First-principles data

InGaAl2P4 [Pm, monoclinic], superlattice with 2/2 periodicity by DFT (PBEsol) → mean Ga–neighbor distance (4 nearest neighbors) 2.390 Å, mean In–neighbor distance (4 nearest neighbors) 2.508 Å
Hf2TaNbC2N2 [R3m, rhombohedral], superlattice with 1/1 periodicity by DFT (PBE) → computed bandgap 0.0 eV
bismuth telluride (Bi2Te3), two-dimensional crystal by SevenNet-0+D3(BJ) (machine-learned potential) → formation energy from the elements -0.2 eV/atom
InBAl2Sb2AsP [Pm, monoclinic], superlattice with 2/2 periodicity by DFT (PBEsol) → atomic volume 24 A^3/atom
Cr4CN3 [Cmmm] by MACE-MPA-0 (machine-learned potential) (remark: not the ground state) → atomic volume 8 A^3/atom
NiAuZn2 [P4/mmm, tetragonal] by DFT (PBE) → cell parameter a 3.862 Å, unit-cell parameter c 3.790 Å, calculated density 11.35 g cm⁻³, average nearest-neighbor distance ⟨dNN⟩ 2.705 Å, mean Zn–neighbor distance (12 nearest neighbors) 2.714 Å
InAlNSb [P3m1, trigonal] by DFT (PBE) → cell parameter a 3.941 Å, unit-cell parameter c 6.617 Å, calculated density 5.178 g cm⁻³, average nearest-neighbor distance ⟨dNN⟩ 2.177 Å, average distance from N to the nearest atom 1.872 Å
TaVNbCN2 [Amm2, orthorhombic], superlattice with 1/1 periodicity by DFT-LDA (remark: doubtful: it includes the strain energy of another functional's geometry) → formation energy from the elements -1.1 eV/atom
Ti2TaCrC2 [P6_3/mmc, hexagonal] by DFT (PBE) → total magnetic moment per atom 0.4 μ_B/atom
Fe2CoAg [Pmmm, orthorhombic] by DFT (PBE) → formation energy from the elements 0.2 eV/atom
HgZnSSe [P3m1] by r2SCAN meta-GGA → me* 0.07 m_e
LiAg3 [I4/mmm, tetragonal] by DFT (PBEsol) → formation energy from the elements -0.1 eV/atom
ditungsten nitride (W2N) [R-3m, rhombohedral] by DFT-LDA → atomic volume 12 A^3/atom
CoNiSi2Ge2 [R-3m, rhombohedral], superlattice with 2/2 periodicity by DFT-LDA (remark: doubtful: it includes the strain energy of another functional's geometry) → formation energy from the elements -0.4 eV/atom
MAX-phase Ti2GaC by RPBE → computed bandgap 0.0 eV
Lu2Au2SnGe [P3m1, trigonal], superlattice with 1/1 periodicity by rev-vdW-DF2 → formation energy from the elements -0.7 eV/atom